Simulation summary

Formula & Case & Theory & Remark & Quadrupole coupling C_Q of ⁷¹Ga [MHz] & Field-gradient asymmetry η \\
\hline
a-InGaO (In:Ga = 1:5) & Ga atom (bonded to 4 O; to 5 O without the defect; 2.13 Å from the defect) at an O vacancy (charge 0; the missing O was bonded to 3 Ga; nearest metals Ga at 1.5 Å, Ga at 2.0 Å, Ga at 2.1 Å, In at 3.5 Å and Ga at 3.7 Å) & r²SCAN & such values missed their lab check; a learned potential made the glass; the sign means little, as η is near 1 & -19.8 & 0.99 \\